Calculated properties

At the r2SCAN+rVV10 on rescaled r2SCAN geometries level, the fluorine interstitial in AlSc (space group Pm-3m, #221) (most stable site, F next to 2 Al and 4 Sc, F taken from F2 gas) (remark: not checked against measurements) shows a dissolution energy neglecting zero-point vibrations of -3.22 eV and a solution energy including r2SCAN zero-point energy of -3.21 eV.
According to PBE0-D3(BJ)//ωB97X-D3(BJ), the gas-phase dissociative ionization e⁻ + BH2(SiMe3) → BH2⁺ + SiMe3 + 2 e⁻ (remark: not checked against measurements) has a thermochemical reaction threshold ΔE(0 K) of 12.01 eV.
According to LDA, lanthanum-doped TiO2 anatase (2 La in place of titanium and 1 vacant oxygen site in 16 formula units) (lowest arrangement found, stress-free, space group Pm, the ideal anatase cell's axes a ≤ b) (remark: not checked against measurements; the anatase cell is partly reconstructed; an anion lies between two sites, so this means little; functionals give different space groups; the cell is polar, so this may be a frozen ferroelectric's response; includes local shifts around the defects) has a polarization estimated from nominal ionic charges of 16.5 μC/cm2.
According to r2SCAN+rVV10, rearranged OH-terminated amorphous InGaZnO4 after adsorption of 6.9 HCl/nm² (1.16 nm² cell) (remark: a rebuilt layer, which a real surface needn't reach; one patch of a glass that a learned potential made) has a Bader charge averaged over added chlorine atoms that each bind 1 Zn and sit over 0.6 Å below one or more of those of -0.67 e and a mean bonded Cl–Zn interatomic distance for introduced chlorine (coordinated by 1 Zn, at least one exceeding its height by more than 0.6 Å) of 2.241 Å.
At the r2SCAN level, an In atom (with a share of the trapped electrons; neighbours O at 2.11, 2.20, 2.24 and 2.31 Å; nearest metal In at 2.71 Å; 4.65 Å from the defect) at an O vacancy holding one H (charge -1; as H on metal; the missing O was bonded to 2 In and 2 Ga; nearest metals Ga at 2.0 Å, In at 2.2 Å, In at 2.4 Å, Ga at 2.5 Å and Ga at 3.3 Å) in amorphous In-Ga oxide (In:Ga = 3:1) (remark: such values missed their lab check, which had only other elements; a learned potential made the glass; it may ionize in a larger cell; metals trap two of the electrons, and in HSE06 such forms are almost never as stable as charge +1; includes a lasting rearrangement of the glass) shows a ¹¹⁵In quadrupolar coupling constant C_Q of -311 MHz and an electric-field-gradient (EFG) asymmetry η of 0.25.
At the r2SCAN on r2SCAN+rVV10 geometries level, an O atom (in OS; bonded to S, and to Si of the surface) of reacted SOCl2 (split into OS (on Si) and 2 × Cl (on Si)) on Si(100)-p(2×2) (clean, buckled dimers) (coverage 0.85 per nm²) (remark: other products may be lower) shows a ground-state q_Bader(O) of -1.32 e, a Q_Bader of O (final state, incl. core-hole charge) of -0.81 e and a change in adsorbate Bader electron population from the ground state to the core-hole state (overestimates electron transfer) of 0.44.
At the CCSD(T)//ωB97X-D3(BJ) level, the gas-phase ion-pair formation e⁻ + TeCl(NHMe) → Te(NHMe)⁺ + Cl⁻ + e⁻ (remark: not checked against measurements; a ground state's spin is unsure) shows a thermochemical reaction threshold ΔE(0 K) of 6.90 eV.
At the harmonic transition-state theory on rev-vdW-DF2 level, the reaction Ir(EtCp)(chd)* → Ir(EtCp)* + chd* on Ir(111) (chd: 1,3-cyclohexadiene) (remark: this method missed its lab check on barriers; the path may rise further; only an estimate, as no saddle converged) shows a base-10 logarithm of the forward reaction rate constant in s⁻¹ at 200 °C of 7.0, a base-10 logarithm of the forward reaction rate constant in s⁻¹ at 300 °C of 8.1, a base-10 logarithm of the forward reaction rate constant in s⁻¹ at 400 °C of 8.9, a log10 of the reverse reaction rate per site in s⁻¹ at unit coverages and 300 °C of -19.1 and a log10 of the reactive uptake coefficient per gas-surface collision at T = 300 °C of -0.1.
At the r2SCAN level, a complex of a nitrogen substitutional on oxygen and a boron substitutional on silicon in alpha-quartz silica (charge +1, C1 symmetry) shows an average B–O bond length over 2 bonds to the defect B of 1.330 Å, a N–O bond length at the defect of 1.344 Å and a total spin magnetic moment of 1 μB.
According to transition-state theory on rev-vdW-DF2//r2SCAN+rVV10, the reaction Ru(tmm)(CO)3 → Ru(tmm)(CO)2* + CO (Ru(tmm)(CO)3 = tricarbonyl(trimethylenemethane)ruthenium) at a full inhibitor layer of acetylacetone (enol) (bound by Hacac + OH* → C5H7O2* + H2O; 2.8 per nm²), less one molecule per cell, on native copper oxide modeled as Cu2O(100) with 5.6 bridging OH nm⁻² (1.43 nm² cell, gas at 10 Pa) (remark: not checked against measurements; from a constrained structure, not a true saddle; with estimated vibrations) has a log10(net TOF / s⁻¹) at 150 °C, without competing reactions of -17.9, a log10(net TOF / s⁻¹) at 250 °C, without competing reactions of -14.7 and a log10(net TOF / s⁻¹) at 350 °C, without competing reactions of -12.6.
According to r2SCAN, an Rh atom inserted into amorphous SiO2 (charge 0, mean over cells' lowest sites) (remark: not checked against measurements; a learned potential made the glass) has a solution energy relative to bulk Rh of 3.77 eV and a solution energy relative to an isolated Rh atom of -1.63 eV.
At the r2SCAN+rVV10//rev-vdW-DF2 level, RhCl(CO)2* → RhCl(CO)* + CO* on Rh(211) (remark: the same calculation in rev-vdW-DF2 missed its lab check; it probably has a faster way to split; the slab's lower magnetic state isn't used) shows an activation barrier relative to the adsorbed reactant of 0.05 eV and a transition-state energy referenced to the vapor-phase reactant of -4.88 eV.